Relaxed structures from a DFT study of the reaction C3H9Si* → CH3* + C2H6Si* at a full inhibitor layer of (dimethylamino)trimethylsilane (bound by SiMe3(NMe2) → SiC3H9* + C2H6N*; 1.2 per nm²) on W(110), with half a layer of O in threefold hollows (2×1)

They can include metastable forms and reference structures, such as a clean host or a free molecule. Learned potentials proposed many of the starting structures, and made any amorphous part.

A slab (C10H30N2O12Si2W96), relaxed in r2SCAN+rVV10 with the first 48 atoms held:
152
Lattice="13.7798 0 0 -3.9889 12.308 0 0 0 27.5" pbc="T T F"
W 4.714 0.513 6
W 11.604 0.513 6
W 0.363 1.538 6
W 7.253 1.538 6
W 2.901 2.564 6
W 9.791 2.564 6
W 5.439 3.59 6
W 12.329 3.59 6
W 1.088 4.615 6
W 7.978 4.615 6
W 3.626 5.641 6
W 10.516 5.641 6
W -0.725 6.667 6
W 6.165 6.667 6
W 1.813 7.692 6
W 8.703 7.692 6
W -2.538 8.718 6
W 4.351 8.718 6
W 0 9.744 6
W 6.89 9.744 6
W 2.538 10.77 6
W 9.428 10.77 6
W -1.813 11.795 6
W 5.077 11.795 6
W 0 0 8.235
W 6.89 0 8.235
W 2.538 1.026 8.235
W 9.428 1.026 8.235
W 5.077 2.051 8.235
W 11.967 2.051 8.235
W 0.725 3.077 8.235
W 7.615 3.077 8.235
W 3.264 4.103 8.235
W 10.154 4.103 8.235
W -1.088 5.128 8.235
W 5.802 5.128 8.235
W 1.45 6.154 8.235
W 8.34 6.154 8.235
W 3.989 7.18 8.235
W 10.879 7.18 8.235
W -0.363 8.205 8.235
W 6.527 8.205 8.235
W 2.176 9.231 8.235
W 9.066 9.231 8.235
W -2.176 10.257 8.235
W 4.714 10.257 8.235
W 0.363 11.282 8.235
W 7.253 11.282 8.235
W 11.589 0.514 10.449
W 7.956 4.62 10.449
W -0.741 6.667 10.445
W 4.691 0.524 10.465
W 0.366 1.54 10.494
W 7.232 1.554 10.504
W 2.905 2.565 10.489
W 9.771 2.567 10.455
W 5.434 3.597 10.506
W 12.322 3.591 10.492
W 1.076 4.619 10.452
W 10.505 5.64 10.488
W 3.617 5.657 10.492
W 6.146 6.681 10.451
W 1.807 7.701 10.498
W 8.688 7.686 10.487
W -2.565 8.715 10.468
W 4.335 8.727 10.458
W 6.886 9.746 10.498
W -0.024 9.752 10.488
W 2.526 10.785 10.465
W 9.426 10.759 10.48
W -1.823 11.792 10.5
W 5.068 11.802 10.497
W 6.744 0.06 12.631
W 13.665 0.077 12.632
W 11.832 2.097 12.648
W 3.131 4.186 12.634
W 1.312 6.194 12.645
W 8.217 6.21 12.638
W -0.466 8.228 12.639
W 9.456 1.017 12.7
W 0.751 3.054 12.697
W 7.623 3.057 12.699
W 10.028 4.146 12.656
W -1.043 5.102 12.705
W 5.831 5.099 12.696
W 10.895 7.127 12.682
W 4.027 7.179 12.712
W 6.415 8.268 12.656
W 2.204 9.184 12.691
W 4.591 10.292 12.672
W 0.39 11.232 12.678
W 7.268 11.269 12.691
W 2.599 1.018 12.785
W 5.01 2.049 12.796
W 9.114 9.211 12.797
W -2.281 10.258 12.758
O 0.572 9.532 13.842
O 0.911 1.383 13.87
O -0.908 3.375 13.85
O 6.051 3.468 13.916
O 11.084 5.415 13.851
O 4.209 5.475 13.853
O 9.259 7.403 13.877
O 7.409 9.575 13.877
O -1.202 11.538 13.899
O 5.625 11.595 13.856
O 2.447 7.479 14.111
O 7.985 1.393 14.152
N 10.312 9.918 14.532
N 3.8 1.711 14.55
H 2.613 3.485 14.715
H 9.136 11.7 14.737
H -2.4 8.138 15.052
H 0.835 12.232 15.109
C 3.264 2.827 15.323
C 9.785 11.027 15.33
C -2.865 9.005 15.522
C 4.303 0.767 15.563
H 10.748 0.789 15.731
H 10.575 2.553 15.722
H 4.07 3.438 15.746
Si 8.34 1.44 15.827
Si 2.565 7.502 15.823
H -3.184 11.625 15.758
H 4.983 6.931 15.932
H 4.748 8.683 15.87
H 0.968 5.609 15.959
C 10.169 1.624 16.129
H 2.608 2.468 16.126
H 7.903 3.846 16.118
H -2.086 9.54 16.078
H 1.84 9.857 16.101
H 9.135 10.651 16.129
H 4.302 11.31 16.103
H 3.475 0.376 16.164
H 5.006 1.285 16.223
H 10.15 8.647 16.219
H 2.628 5.078 16.266
C 4.351 7.751 16.28
H 0.479 8.758 16.315
H 6.419 2.946 16.386
C 1.912 5.878 16.442
H 2.695 11.979 16.41
C 1.544 8.891 16.511
C 7.495 2.929 16.553
C 3.762 12.144 16.557
H 10.321 1.649 17.215
H 4.434 7.806 17.37
H 1.731 5.94 17.519
H 7.684 2.955 17.63
H 1.698 8.917 17.594
H 3.957 12.13 17.634
